Calculated properties

A P–H defect pair (P_Si–Hᵢ) in zircon (ZrSiO₄) was studied in HSE06 (remark: some electrons of P_Si(-3) may be the host's own), where its binding energy (positive if they attract) (Fermi level at the host's own trapped electron's level) equals -0.15 eV.
trigonal BiFeIrO₆ (space group #163) was studied in r²SCAN, where its site moments (Ir) equals 0.44 μB.
trigonal Hf₂TeSe₃ (space group #164) was studied in r²SCAN+rVV10, where its energy of formation equals -1.39 eV per atom.
Within HSE06, the (100) face of gamma-Ca₂SiO₄ (terminated by Ca over 2 O, from the bulk band edges) is found to have an electron affinity of -0.43 eV.
Within HSE06, a F-on-O antisite in monoclinic Ba₂Ti₄O₉F₂ (space group #12) (atomic position 4i: 0.12, 0, 0.35) (remark: further charges may be stable) is found to have a transition level above valence band (+1/0) of 3.59 eV and a transition level below conduction band (+1/0) of 0.52 eV.
The (110) face of cubic Sr₃Ru₄Ga₄ (space group #217) (terminated by Ga over 2 Sr and, on the other side, terminated by Ru over SrRu₂Ga₂) was studied in r²SCAN, where its mean surface energy equals 1.25 J/m² and its mean tensile surface stress averaged over directions equals 1.0 N/m.
Within r²SCAN, a disordered solid solution of Zn₀.₈₇₅Mg₀.₁₂₅TiO₃ (space group #148) is found to have a mean nearest neighbour distances (Zn–O) of 2.12 Å and a mean nearest neighbour distances (Mg–O) of 2.10 Å.
Within DD-RSH-CAM, an Al vacancy in cubic MgTiIrAl (space group #216) is found to have a transition level above valence band (0/-1) of 0.01 eV, a transition level below conduction band (0/-1) of 1.43 eV, a transition level above valence band (-1/-2) of 0.04 eV, a transition level below conduction band (-1/-2) of 1.40 eV, a transition level above valence band (-2/-3) of 0.10 eV and a transition level below conduction band (-2/-3) of 1.35 eV.
An interstitial P atom in rutile TiO₂ was studied in r²SCAN with HSE06 band edges (remark: further charges may be stable), where its emission width at 300 K (hole capture at charge +4) equals 0.61 eV.
Interstitial H in CsOH·3H2O (space group P21/c) (in the growth that favours it most) was studied in r²SCAN+rVV10 with HSE06 band edges, where its formation energy with Fermi level at valence band top (charge +1) equals -2.81 eV and its formation energy with Fermi level at valence band top (charge -1) equals 6.08 eV.
Within HSE06, Ba substituting for Si in alpha-Si₃N₄ (space group #159) (6c position, (x, y, z) = (0.08, 0.51, 0)) is found to have a zero phonon line (electron capture at charge -1) of 3.28 eV, a relaxation energy (electron capture at charge -1) of 0.99 eV, a mean phonon energy (electron capture at charge -1) of 88 meV, a lower bound on the Huang Rhys factor (electron capture at charge -1) of 11.3, a classical barrier to nonradiative capture (electron capture at charge -1) of 1.32 eV and an emission peak if radiative (electron capture at charge -1) of 2.29 eV.
Within HSE06, the (001) face of triclinic Dy₂Co(SO₄)₂(TeO₃)₂ (space group #2) (terminated by Dy over O, from the bulk band edges) (remark: 4f levels left out) is found to have an electron affinity of 2.80 eV.
Within HSE06, the (105) surface of Ba3Sn2 (space group P43212) (ending in BaSn over Ba2Sn, from the bulk band edges) is found to have an electron affinity of 2.31 eV.
Within r²SCAN, the (100) surface of CeSn3 (space group Pm-3m) (ending in 2 Sn over CeSn and, on the other side, ending in CeSn over 2 Sn) is found to have a mean surface energy of 0.72 J/m² and a mean tensile surface stress averaged over directions of 1.4 N/m.
Within r²SCAN+rVV10, orthorhombic BaLa₂Te₄ (space group #62) is found to have a nearest neighbours (La–Te) of 3.14 Å and a nearest neighbours (Ba–Te) of 3.50 Å.
Within HSE06, the (001) surface of SrGa2Te4 (space group Cccm) (ending in half a plane of Sr over Te, from the bulk band edges) is found to have an electron affinity of 3.17 eV.